At the DFT (PBEsol) level, CdPd2Dy2(100) surface (space group P4/mbm, tetragonal) (slab thickness = 3.8 Å) shows a vacuum work function of 3.01 eV.
At the DFT-LDA level, ordered Zr0.4Ti0.6N(010) surface (space group Immm, orthorhombic) (slab thickness = 6.6 Å) shows a vacuum work function of 3.08 eV.
At the DFT (PBEsol) level, a (100) film of MgZrSb (about 11 Å thick (on the ordered crystal's own axes), with In for the outermost Mg) shows a vacuum work function of 4.01 eV.
According to WC, Nb2TaGe2(100) surface (space group P4/mbm, tetragonal) (slab thickness = 10.2 Å) has a vacuum work function of 4.08 eV.
According to MS0, a sheet of HfTe (space group P4/nmm) (3 layers) has a vacuum work function of 3.47 eV.
At the DFT (r2SCAN) level, the (11-20) surface of Ta2NbSiC4 (space group P3m1) (4.9 Å film) shows a vacuum work function of 4.14 eV.
According to DFT-LDA, VOF(001) surface (space group Pnma, orthorhombic) (slab thickness = 10.3 Å) has a vacuum work function of 5.16 eV.
According to BEEF-vdW, Pt2Mg3Ba2(110) surface (space group C2/m, monoclinic) (slab thickness = 12.0 Å) has a vacuum work function of 2.72 eV.
At the DFT (PBEsol) level, Ga2Rh2Sr(100) surface (space group P4/nmm, tetragonal) (slab thickness = 8.7 Å) shows a vacuum work function of 3.79 eV.
According to DFT (r2SCAN), ScCaSe2(100) surface (space group P4/nmm, tetragonal) (slab thickness = 4.0 Å) has a vacuum work function of 2.54 eV.
At the hybrid DFT (HSE06) level, Ga2Pt2CaBa(11-20) surface (space group P-3m1, trigonal) (slab thickness = 8.8 Å) shows a vacuum work function of 3.00 eV.
According to HISS, Cu3Pt2Co2(001) surface (space group C2/m, monoclinic) (slab thickness = 11.9 Å) has a vacuum work function of 4.09 eV.